Computed values

[HSE06] intermetallic Au5Pb (space group R32) (remark: without LO-TO splitting): maximum zone-center phonon frequency (no LO-TO splitting) = 121 cm^-1
[r2SCAN] intermetallic PdPtAgGa (space group I4/mmm) (remark: without LO-TO splitting): maximum zone-center phonon frequency (no LO-TO splitting) = 224 cm^-1
[PET-OMat-S (machine-learned potential)] ordered Hf0.5Zr1.5Cu (space group P4mm) (remark: without LO-TO splitting): maximum zone-center phonon frequency (no LO-TO splitting) = 203 cm^-1
[PBEsol] SbGa3N3As (space group Cm) (remark: without LO-TO splitting): maximum zone-center phonon frequency (no LO-TO splitting) = 591 cm^-1
[r²SCAN+D3(BJ)] ordered WS0.75Se1.25 (space group P3m1) (remark: without LO-TO splitting): maximum zone-center phonon frequency (no LO-TO splitting) = 422 cm^-1
[PBEsol] ordered In0.5Al0.5P0.25Sb0.75 (space group P3m1) (remark: without LO-TO splitting): maximum zone-center phonon frequency (no LO-TO splitting) = 405 cm^-1
[LDA] CsHI2 (space group C2/c) (remark: without LO-TO splitting): maximum zone-center phonon frequency (no LO-TO splitting) = 1118 cm^-1
[PET-OMat-S (machine-learned potential)] Na4Au2PBi (space group Amm2) (remark: without LO-TO splitting): maximum zone-center phonon frequency (no LO-TO splitting) = 302 cm^-1